Simulation summary

P-type conduction in ZnC4N6 (Pnma, orthorhombic) was studied in HSE06 + SOC (remark: The holes are so heavy that they may hop rather than move in bands, which the calculation assumes), where its highest power factor over relaxation time (300 K) equals 12 ×10¹⁰ W/(m K² s), its highest power factor over relaxation time (600 K) equals 12 ×10¹⁰ W/(m K² s) and its highest power factor over relaxation time (900 K) equals 12 ×10¹⁰ W/(m K² s).
Within r²SCAN, RbBiF6 (R-3, rhombohedral) is found to have an electronic permittivity of 2.22, an ionic permittivity of 3.19, a refractive index of 1.49, a birefringence of 0.019, a reflectance below the gap of 0.039 and an electronic polarisability of 9.22 Å³ per formula unit.